DFT results

1. Er2CuGe6 (space group Amm2): r2SCAN electrons per atom (filled shells, Er 5d) 2.3, band centre from the Fermi level (filled shells, Er 5d) -3.09 eV, electrons per atom (filled shells, Cu 3d) 9.7, band centre from the Fermi level (filled shells, Cu 3d) -4.51 eV, electrons per atom (filled shells, Ge 4s) 1.4, band centre from the Fermi level (filled shells, Ge 4s) -8.91 eV
2. AlKRb$_2$F$_6$ (space group Fm$\bar{3}$m, cubic): r2SCAN elastic constant (C11) 95.5 GPa, elastic constant (C12) 20.0 GPa, elastic constant (C44) 14.8 GPa
3. GaNiAg$_2$F$_8$ (space group P2/m, monoclinic): r2SCAN+U energy above hull 55 meV/atom, density 5.12 g/cm³
4. Y4GePS2 (space group P2/m): r2SCAN nearest neighbours (Y–Ge) 2.81 Å, nearest neighbours (Y–P) 2.81 Å, nearest neighbours (Y–S) 2.85 Å